* Y₃Co₁₃B₂ (yttrium cobalt boride) (No. 191): PBE ΔHf -0.23 eV per atom
* GeSb₂SeTe₃ (No. 44): PET-MAD-S 1.6 (machine-learned potential) ΔHf -0.03 eV per atom
* BaSrZr₂O₆ (barium strontium zirconium oxide) (No. 38): PBE ΔHf -3.29 eV per atom
* SnGeSb₄S₈ (No. 8): revTPSS (remark: doubtful: it includes the strain energy of another functional's geometry) ΔHf -0.23 eV per atom